Computed values

Ge dangling bond (backed by two Ge and one Si) with P in place of the Ge near the interface of SiO2 on relaxed Si0.25Ge0.75(001), 0.5 Å from interface 2 on the Si₀.₂₅Ge₀.₇₅ side / DFT-HSE06 (remark: one site in one model; shallow levels aren't counted) / thermodynamically stable charge state for all Fermi levels in the Si₀.₂₅Ge₀.₇₅ gap 0.00 e